According to r2SCAN meta-GGA, Ge1 Mg1 O4 Zn1 (Cm) has a theoretical density of 4.530 g/cc, an avg. NN distance rNN of 1.811 Å, a lattice parameter a of 10.25 Å, a b of 6.140 Å, a cell length c of 7.340 Å and an angle between the a and c axes of the conventional cell of 134.1 degrees.
According to HSE06 hybrid DFT, the (100) surface of GaAl2N3 (I-4m2) (6.3 Å film) has a surface energy σ of 2.25 J/m².
At the WC level, the neutral sulfur self-interstitial (S_i) in S2 Sc3 Si1 (Immm) (30-atom cell, from the pure elements) (remark: doubtful: it includes the strain energy of another functional's geometry) shows a defect formation enthalpy ΔHf of 0.89 eV.
According to r2SCAN meta-GGA, a substitutional nitrogen impurity at the oxygen site (N_O) (next to 6 Sr) in ordered Sr0.75Ca0.25O (Pm-3m) (1 in 16) (remark: doubtful) has a maximum spin magnetic moment on a single atom of 0.808 μB.
At the rVV10 level, a substitutional iodine impurity at the sulfur site (I_S) (site 4 of 4) in Pt3 S4 Se4 Ta1 (P3m1) (1 in 12) shows a substitution energy of 0.34 eV.
According to r2SCAN meta-GGA, the (010) surface of Ag2MnCr2S6 (C2/m) (5.1 Å film) (remark: doubtful: the run may have ended in a false, metastable or unconverged electronic or spin state) has an IP of 5.33 eV.
At the r2SCAN meta-GGA level, the (010) surface of BeCd2SeTe2 (Imm2) (6.4 Å film) shows an IP of 5.16 eV.
According to rVV10, a (001) slab of Mo1 Ta4 (about 8 Å thick ({100} on the underlying cubic axes), with Zr for the outermost Ta) has a total magnetic moment per atom of 0.06 Bohr magnetons per atom.
According to r2SCAN meta-GGA, a sheet of SnS2 has a conduction band minimum below the vacuum level of 5.15 eV.
At the HSE06 hybrid DFT level, Al3 As6 Ga1 In2 (P31m) shows a computed largest Eg near the Fermi energy of 1.559 eV and a computed highest occupied to lowest unoccupied eigenvalue gap of 1.559 eV.
According to r2SCAN meta-GGA, ordered ZrSi1.25Ge0.75 (Cm) has an average volume per atom of 17.3 Å³ per atom.
According to PBEsol+DMFT, a substitutional cobalt impurity at the manganese site (Co_Mn) in Ge2 Mn1 (I4/mcm) (1 in 8) (remark: doubtful: the result may owe much to the strain of another method's geometry) has a highest long-lived on-site d-electron moment in the paramagnetic (PM) phase of 2.841 μB and a maximum instantaneous local moment of a d shell of 3.167 μB.
At the r2SCAN meta-GGA level, the (10-10) surface of ZrAu2Al (P63/mmc) (3.8 Å film) shows a surface energy σ of 1.80 J/m².
According to r2SCAN meta-GGA, a (100)-oriented surface of Pd1 Si2 Zr2 (Immm) (5.7 Å film) has a DOS within ~0.2 eV of EF of 0.619 states/eV per atom.
According to r2SCAN+rVV10, the (110) surface of Sc3Co2Pd (P4/mmm) (6.7 Å film) has a surface energy σ of 1.94 J/m².
At the r2SCAN meta-GGA level, Cs3 F1 H2 (I4/mmm) shows a me* of 0.54 m₀.
According to r2SCAN meta-GGA, a (10-10)-oriented surface of hexagonal YH3O3 (10.8 Å film) has a surface energy σ of 0.36 J/m².
According to r2SCAN+D3(BJ), a neutral molybdenum vacancy (V_Mo) in Mo1 S3 Se1 Ti1 (R3m) (24-atom cell) has a DOS within ~0.4 eV of EF of 0.463 states/eV per atom.
At the HSE12s level, a (100)-oriented surface of Ni7 Zn3 (C2/m) (12.4 Å film) (remark: doubtful: the run may have ended in a false, metastable or unconverged electronic or spin state) shows a total magnetic moment per atom of 0.64 Bohr magnetons per atom.
At the PBEsol+DMFT level, a neutral tellurium vacancy (Vac_Te) (site 3 of 4) in Mo3 Te8 V1 (Pmm2) (24-atom cell) shows a highest long-lived on-site d-electron moment in the paramagnetic (PM) phase of 0.946 μB and a maximum instantaneous local moment of a d shell of 2.123 μB.
According to r2SCAN meta-GGA, a (010)-oriented surface of Ni3 Si4 (C2/m) (9.0 Å film) has an avg. NN distance rNN of 2.281 Å, a separation of the film's two opposite outermost atomic planes of 7.240 Å and a minimum nearest-neighbour distance of 2.244 Å.
According to GGA-PBEsol, a (100)-oriented surface of F8 Ni1 Pd2 (C2/m) (4.5 Å film) (remark: not the ground state; doubtful) has a total magnetic moment per atom of 0.06 Bohr magnetons per atom.
According to GGA-PBEsol, Ba3 La1 S4 (P2/c) has a DOS within ~0.4 eV of EF of 0.286 states/eV per atom.
According to GGA-PBEsol, W2P3 (C2/m) has an average volume per atom of 15.1 Å³ per atom.